Computed values

| Crystal | Case | Theory | d(C–Ga) at the TS (bond formed) [Å] | d(In–Ga) at the TS (bond formed) [Å] | d(In–C) at the TS (bond cleaved) [Å] | Lower bound on the imaginary frequency of the transition state [cm^-1] |
|---|---|---|---|---|---|---|
| otherwise clean (110)-oriented GaP surface | reaction In(CH3)2* → InCH3* + CH3* (decomposition of an adsorbed fragment; the group's CH3 moves to a surface Ga atom that is three or more bonds from its site, and its In atom bonds to a surface Ga atom that is three or more bonds from its site) at two bonded surface atoms (Ga-CH3 and P-In(CH3)2), surface supercell of 1.25 nm² | r2SCAN+rVV10 | 2.02 | 3.26 | 2.94 | 29 |